Calculated properties

| compound | case | theory | mean net Bader charge of Sc [e] | mean net Bader charge of Hf [e] | mean net Bader charge of Zr [e] | mean net Bader charge of O [e] | mean net Bader charge of H [e] |
|---|---|---|---|---|---|---|---|
| tetragonal P42/nmc Hf$_{0.5}$Zr$_{0.5}$O$_{2}$ with Sc substituting 6.25% of the cation sites and H substituting 3.12% of the anion sites | cell and ions relaxed to zero stress, single Hf$_{15}$Zr$_{15}$Sc$_{2}$O$_{62}$H$_{2}$ SQS cell | r²SCAN+rVV10 | 2.12 | 2.74 | 2.69 | -1.36 | -0.62 |